{"formula": "GeSi₃", "sg": "No. 115", "case": "F_Ge defect, ordered alloy", "xc": "HSE06 hybrid DFT", "remark": "a charge may not be stable; this method missed its lab check", "transition level ε(-/0) measured down from the CBM [eV]": 0.09}
{"formula": "fluorine substituting for oxygen in amorphous gallium zinc oxide with Ga:Zn = 1:2", "case": "at an O site with original Zn–O bond lengths of 1.95, 1.97, 2.00 and 2.02 Å", "xc": "HISS", "remark": "a learned potential made the glass; not checked against measurements; one site in one model; one of its charges may have a lower form; includes a lasting rearrangement of the glass", "transition level ε(-/+) measured down from the CBM [eV]": -0.83}
{"formula": "interstitial O in amorphous In2O3", "case": "at a site where it rests at charge 0 as a peroxide ion, with O bonded to In at 2.15 Å, In at 2.40 Å, and O bonded to In at 2.20 Å, In at 2.23 Å, In at 2.26 Å", "xc": "HSE06 (relaxed in HSE06)", "remark": "a learned potential made the glass; not checked against measurements, and a related check on crystals missed; one site in one model; a lower form of another sort isn't counted", "transition level ε(-/0) measured down from the CBM [eV]": -0.09, "transition level ε(2-/-) measured down from the CBM [eV]": 1.21, "transition level ε(-/0) measured from the VBM [eV]": 2.10, "transition level ε(2-/-) measured from the VBM [eV]": 0.80}
{"formula": "missing oxygen atom in amorphous In-Zn oxide with an In-to-Zn atomic ratio of 5:1", "case": "site mean", "xc": "HSE06 hybrid DFT", "remark": "a learned potential made the glass; not checked against measurements; the RPA puts such levels lower in energy; some of its traps are shallow in r2SCAN, and may ionise in a larger cell; leaves out sites that trap nothing; at some sites another trap is over 1 eV lower", "transition level ε(0/2+) measured down from the CBM [eV]": -0.65}
{"formula": "oxygen vacancy in 1:3:2 amorphous In-Ga-Zn oxide (In:Ga:Zn cation ratio)", "case": "168-atom cell, configuration 1", "xc": "HSE06 (relaxed in HSE06)", "remark": "a learned potential made the glass; not checked against measurements; the RPA puts such levels lower in energy; corrected for the glass's own relaxation", "(+2/0) charge transition level below the conduction band minimum, between the most stable site of each charge state [eV]": -0.08}
{"formula": "tetragonal PbTiO3", "sg": "P4mm", "case": "Ni on Pb's site", "xc": "HSE06 hybrid DFT", "remark": "less sure for a partly filled d or f shell; a charge may not be stable; the host's gap is unsure; this method missed its lab check", "transition level ε(2-/-) measured down from the CBM [eV]": 0.07}
{"formula": "oxygen vacancy in 3:1:2 amorphous In-Si-Zn oxide (In:Si:Zn cation ratio)", "case": "site mean", "xc": "r2SCAN meta-GGA", "remark": "a learned potential made the glass; not checked against measurements; the RPA puts such levels lower in energy; leaves out sites that trap nothing, so probably too deep for the whole film; some of its traps are shallow in r2SCAN, and may ionise in a larger cell", "transition level ε(0/2+) measured down from the CBM [eV]": -0.42, "position of the +2/0 charge-state transition below the conduction band bottom, once each charge state has taken any downhill hop [eV]": -0.45, "E_C − ε(+2/0), both charge states at one site [eV]": -0.20}
{"formula": "interstitial O in amorphous InGaZnO4", "case": "at a site where it rests at charge 0 as a peroxide ion, with O bonded to Ga at 1.95 Å, Ga at 2.16 Å, and O bonded to Zn at 1.99 Å, Ga at 2.03 Å", "xc": "DD-PBE0", "remark": "a learned potential made the glass; not checked against measurements, and a related check on crystals missed; a single hole may be bound too weakly; one site in one model; includes a lasting rearrangement of the glass", "transition level ε(2-/-) measured down from the CBM [eV]": 1.85, "transition level ε(2-/-) measured from the VBM [eV]": 1.75}
{"formula": "interstitial H in amorphous In-Si oxide (In:Si = 5:1)", "case": "155-atom sample no. 4", "xc": "r2SCAN meta-GGA", "remark": "a learned potential made the glass; not checked against measurements; the RPA puts such levels lower in energy; the trap may ionise in a larger cell", "(+1/-1) charge transition level below the conduction band minimum, between the most stable site of each charge state [eV]": -0.81}
{"formula": "oxygen vacancy in 3:2:1 amorphous In-Ga-Zn oxide (In:Ga:Zn cation ratio)", "case": "174-atom cell, configuration 8", "xc": "HISS", "remark": "a learned potential made the glass; not checked against measurements", "(+2/0) charge transition level below the conduction band minimum, between the most stable site of each charge state [eV]": 0.18}
{"formula": "H_i in a-In-Si-O (In:Si = 14:1)", "case": "site mean", "xc": "HISS", "remark": "a learned potential made the glass; not checked against measurements", "level depth E_C − ε(+1/-1) with charge -1 limited to the hydride form [eV]": -1.07}
{"formula": "oxygen vacancy in 1:1:4 amorphous In-Ga-Zn oxide (In:Ga:Zn cation ratio)", "case": "156-atom cell, configuration 4", "xc": "HSE06 hybrid DFT", "remark": "a learned potential made the glass; not checked against measurements; the RPA puts such levels lower in energy; corrected for the glass's own relaxation", "(+2/0) charge transition level below the conduction band minimum, between the most stable site of each charge state [eV]": 0.03}
{"formula": "fluorine substituting for oxygen in amorphous gallium zinc oxide with Ga:Zn = 1:1", "case": "at the oxygen site whose three bonds to gallium measured 1.85, 1.86 and 1.87 Å before defect formation", "xc": "DD-PBE0", "remark": "a learned potential made the glass; not checked against measurements; one site in one model; the ion has left its site, so it's more like an interstitial near a neutral vacancy; includes a lasting rearrangement of the glass", "transition level ε(-/+) measured down from the CBM [eV]": 0.30}
{"formula": "interstitial H in amorphous In-La oxide (In:La = 5:1)", "case": "mean over sites", "xc": "HSE06 hybrid DFT", "remark": "a learned potential made the glass; not checked against measurements; the RPA puts such levels lower in energy; some of its traps are shallow in r2SCAN, and may ionise in a larger cell", "transition level ε(-/+) measured down from the CBM [eV]": -0.63, "position of the +1/-1 charge-state transition below the conduction band bottom, once each charge state has taken any downhill hop [eV]": -0.64}
{"formula": "alpha-AlF₃", "case": "Ruᵢ defect", "xc": "HSE06 hybrid DFT", "remark": "a lower state may be missing; less sure for a partly filled d or f shell; the host's gap may be too narrow; this method missed its lab check", "transition level ε(2-/-) measured down from the CBM [eV]": 0.94}
{"formula": "H_i in a-Sn-Zn-O (Sn:Zn = 1:2)", "case": "154-atom cell, configuration 2", "xc": "HSE06 (relaxed in HSE06)", "remark": "a learned potential made the glass; not checked against measurements; the RPA puts such levels lower in energy; corrected for the glass's own relaxation", "conduction band minimum minus the (+1/-1) transition level from the lowest formation energy over sites in each charge state (only the hydride included for -1) [eV]": -0.67, "(+1/-1) charge transition level below the conduction band minimum, between the most stable site of each charge state [eV]": -0.28}